When a surface Si atom (bonded to Cl and Si, and to 2 F of the adsorbate; level with the adsorbate-free surface's top heavy atom) beside reacted NF3 (split into N (on Si) and 3 × F (on Si)) on Cl-covered Si(100)-p(2×1) with all dimers doubly occupied (one Cl per dimer Si) (adsorbate coverage of 0.85 per nm²) is calculated with PBEsol ΔSCF on r2SCAN+rVV10 geometries (remark: other products may be lower), the Si 2p3/2 XPS binding energy referred to the vacuum level of the surface before adsorption and calibrated to a single measured peak is 107.95 eV and the Si 2p3/2 binding energy shift relative to the substrate peak is 2.94 eV.